Calculated properties

We ran transition-state theory on r2SCAN+rVV10 on one CO2 molecule in glassy GeS2 (in the limiting constriction of one cell, whose centre lies 1.87 Å from the nearest atom of the undistorted network, shortest contact 2.87 Å for O···S) (remark: not checked against measurements; a learned potential made the glass; may hold only below about 10^5 Pa; uncertain by an order of magnitude or more; a real film may be far more permeable) and found that its log10 P at 25 °C for that cell (dilute-gas permeability P in mol/(m·s·Pa)) is -23.4.
We ran transition-state theory on r2SCAN+rVV10 on one H2O molecule in amorphous GeSe2 (at one cell's bottleneck, in a ring of 10 Ge and 10 Se atoms, centred 2.46 Å from the nearest atom of the undisturbed glass, closest contact H to Se 2.33 Å) (remark: not checked against measurements; a learned potential made the glass; one of the path's saddles is unconfirmed, so the barrier may be too low; uncertain by an order of magnitude or more; a real film may be far more permeable) and found that its log10 P at 200 °C for that cell (dilute-gas permeability P in mol/(m·s·Pa)) is -14.5 and its log10 P at 400 °C for that cell (dilute-gas permeability P in mol/(m·s·Pa)) is -14.5.
When one NH3 molecule in glassy GeO2 is calculated with transition-state theory on r2SCAN on r2SCAN+rVV10 geometries (remark: not checked against measurements; a learned potential made the glass; uncertain by an order of magnitude or more; a real film may be far more permeable; in some cells a lower path may be missing, or one of the path's saddles is unconfirmed, so the barrier may be too low), the median log10 gas permeability over 5 cells (mol·m⁻¹·s⁻¹·Pa⁻¹, dilute limit, 200 °C) is -20.3 and the median log10 gas permeability over 5 cells (mol·m⁻¹·s⁻¹·Pa⁻¹, dilute limit, 400 °C) is -18.9.
When one Ar atom in glassy TiSi2O6 (at one cell's bottleneck, in a ring of 2 Ti, 4 Si and 6 O atoms, centred 1.86 Å from the nearest atom of the undisturbed glass, closest contact Ar to O 2.66 Å) is calculated with transition-state theory on r2SCAN+rVV10 (remark: not checked against measurements; a learned potential made the glass; uncertain by an order of magnitude or more; a real film may be far more permeable), the log10 P at 25 °C for that cell (dilute-gas permeability P in mol/(m·s·Pa)) is -36.6, the log10 P at 200 °C for that cell (dilute-gas permeability P in mol/(m·s·Pa)) is -28.4, the log10 P at 400 °C for that cell (dilute-gas permeability P in mol/(m·s·Pa)) is -24.2 and the log10 P at 900 °C for that cell (dilute-gas permeability P in mol/(m·s·Pa)) is -19.9.
We ran transition-state theory on r2SCAN on r2SCAN+rVV10 geometries on one CH4 molecule in glassy As2Se3 (remark: not checked against measurements; a learned potential made the glass; uncertain by an order of magnitude or more; a real film may be far more permeable; in some cells one of the path's saddles is unconfirmed, so the barrier may be too low, or a lower path may be missing) and found that its median log10 gas permeability over 5 cells (mol·m⁻¹·s⁻¹·Pa⁻¹, dilute limit, 25 °C) is -39.2, its median log10 gas permeability over 5 cells (mol·m⁻¹·s⁻¹·Pa⁻¹, dilute limit, 200 °C) is -30.1 and its median log10 gas permeability over 5 cells (mol·m⁻¹·s⁻¹·Pa⁻¹, dilute limit, 400 °C) is -25.4.